Computed values

Experimentally, ZnSiO3 (ilmenite) has a bulk modulus of 216 GPa (K' assumed 4, static compression XRD). Calculations on ZnSiO$_3$ (Amm2) with PBE0+SOC yield a bulk modulus B of 111 GPa.
With PET-OMAD-S (machine-learned potential), we obtain for Tl$_2$SCl$_6$ (Fm$\bar{3}$m) a bulk modulus B of 20 GPa.
With HSE06, we obtain for CaAuZn2Si (I4mm) a bulk modulus B of 77 GPa.
Calculations on Cs$_2$CdGeS$_4$ (I$\bar{4}$) with HSE06 yield a bulk modulus B of 27 GPa.
With MACE-MPA-0 (machine-learned potential), we obtain for Zr$_4$C$_5$ (I4/m) a bulk modulus B of 172 GPa.
Calculations on MgAg$_2$SiTe$_4$ (I$\bar{4}$2m) with MACE-MPA-0 (machine-learned potential) yield a bulk modulus B of 37 GPa.
Calculations on Al2Cl2I3Br (P1) with rVV10 yield a bulk modulus B of 18 GPa.
Calculations on MoPt$_5$ (P$\bar{6}$2m) with PBEsol yield a bulk modulus B of 297 GPa.
With PET-OMAD-S (machine-learned potential), we obtain for ScRhH$_6$ (R$\bar{3}$m) a bulk modulus B of 87 GPa.
With PET-OMat-S (machine-learned potential), we obtain for NaLi$_2$P (Fm$\bar{3}$m) a bulk modulus B of 39 GPa.
With MACE-MPA-0 (machine-learned potential), we obtain for ScIn$_2$AlN$_4$ (P2/m) a bulk modulus B of 191 GPa.
With vdW-DF3-opt1, we obtain for Ag$_2$LiRhH$_6$ (Fm$\bar{3}$m) a bulk modulus B of 77 GPa.